Simulation summary

r²SCAN+SOC run on Ru5TaSi4 [No. 123] finished: calculated bandgap = 0.00 eV